First-principles data

CsGdMo₂O₈ (#13); r²SCAN; F_vib including zero-point energy at 50 K: 65 meV/atom; F_vib including zero-point energy at 100 K: 62 meV/atom; F_vib including zero-point energy at 200 K: 47 meV/atom; F_vib including zero-point energy at 298 K: 25 meV/atom; F_vib including zero-point energy at 600 K: -78 meV/atom; F_vib including zero-point energy at 1000 K: -270 meV/atom
BiFeO₆Sr₂ (#14); r2SCAN+U; F_vib including zero-point energy at 50 K: 53 meV/atom; F_vib including zero-point energy at 100 K: 51 meV/atom; F_vib including zero-point energy at 200 K: 39 meV/atom; F_vib including zero-point energy at 298 K: 18 meV/atom; F_vib including zero-point energy at 600 K: -83 meV/atom; F_vib including zero-point energy at 1000 K: -275 meV/atom
C₁₂H₂₂N₂O₂S₂ (#2); r2SCAN+rVV10; F_vib including zero-point energy at 50 K: 231 meV/atom; F_vib including zero-point energy at 100 K: 230 meV/atom; F_vib including zero-point energy at 200 K: 225 meV/atom; F_vib including zero-point energy at 298 K: 217 meV/atom; F_vib including zero-point energy at 600 K: 175 meV/atom; F_vib including zero-point energy at 1000 K: 86 meV/atom
GeNaO₅Sb (#15); r²SCAN; F_vib including zero-point energy at 50 K: 72 meV/atom; F_vib including zero-point energy at 100 K: 70 meV/atom; F_vib including zero-point energy at 200 K: 61 meV/atom; F_vib including zero-point energy at 298 K: 45 meV/atom; F_vib including zero-point energy at 600 K: -39 meV/atom; F_vib including zero-point energy at 1000 K: -204 meV/atom
CuAuF6 (P21/c); r²SCAN; F_vib including zero-point energy at 50 K: 48 meV/atom; F_vib including zero-point energy at 100 K: 45 meV/atom; F_vib including zero-point energy at 200 K: 32 meV/atom; F_vib including zero-point energy at 298 K: 10 meV/atom; F_vib including zero-point energy at 600 K: -98 meV/atom; F_vib including zero-point energy at 1000 K: -299 meV/atom
Na₂PtSe₂ (#36); r²SCAN; F_vib including zero-point energy at 50 K: 25 meV/atom; F_vib including zero-point energy at 100 K: 20 meV/atom; F_vib including zero-point energy at 200 K: -3 meV/atom; F_vib including zero-point energy at 298 K: -38 meV/atom; F_vib including zero-point energy at 600 K: -187 meV/atom; F_vib including zero-point energy at 1000 K: -444 meV/atom
CI₃LiN₂Sr₂ (#227); r²SCAN; F_vib including zero-point energy at 50 K: 52 meV/atom; F_vib including zero-point energy at 100 K: 47 meV/atom; F_vib including zero-point energy at 200 K: 24 meV/atom; F_vib including zero-point energy at 298 K: -8 meV/atom; F_vib including zero-point energy at 600 K: -145 meV/atom; F_vib including zero-point energy at 1000 K: -384 meV/atom
Ca5In2P6 (Pbam); r²SCAN; F_vib including zero-point energy at 50 K: 35 meV/atom; F_vib including zero-point energy at 100 K: 33 meV/atom; F_vib including zero-point energy at 200 K: 16 meV/atom; F_vib including zero-point energy at 298 K: -10 meV/atom; F_vib including zero-point energy at 600 K: -134 meV/atom; F_vib including zero-point energy at 1000 K: -357 meV/atom
alpha-CrF₄ (#136); r2SCAN+U+rVV10; F_vib including zero-point energy at 50 K: 62 meV/atom; F_vib including zero-point energy at 100 K: 60 meV/atom; F_vib including zero-point energy at 200 K: 49 meV/atom; F_vib including zero-point energy at 298 K: 29 meV/atom; F_vib including zero-point energy at 600 K: -67 meV/atom; F_vib including zero-point energy at 1000 K: -250 meV/atom
anti-Th3P4-type La₄Sb₃; r2SCAN+rVV10; F_vib including zero-point energy at 50 K: 17 meV/atom; F_vib including zero-point energy at 100 K: 9 meV/atom; F_vib including zero-point energy at 200 K: -21 meV/atom; F_vib including zero-point energy at 298 K: -63 meV/atom; F_vib including zero-point energy at 600 K: -237 meV/atom; F_vib including zero-point energy at 1000 K: -527 meV/atom
Ba₄In₂S₅Se₂ (#127); r2SCAN+rVV10; F_vib including zero-point energy at 50 K: 26 meV/atom; F_vib including zero-point energy at 100 K: 20 meV/atom; F_vib including zero-point energy at 200 K: -4 meV/atom; F_vib including zero-point energy at 298 K: -39 meV/atom; F_vib including zero-point energy at 600 K: -190 meV/atom; F_vib including zero-point energy at 1000 K: -449 meV/atom
Ba2Hf3O8 (C2/m); r²SCAN; F_vib including zero-point energy at 50 K: 57 meV/atom; F_vib including zero-point energy at 100 K: 55 meV/atom; F_vib including zero-point energy at 200 K: 43 meV/atom; F_vib including zero-point energy at 298 K: 22 meV/atom; F_vib including zero-point energy at 600 K: -78 meV/atom; F_vib including zero-point energy at 1000 K: -267 meV/atom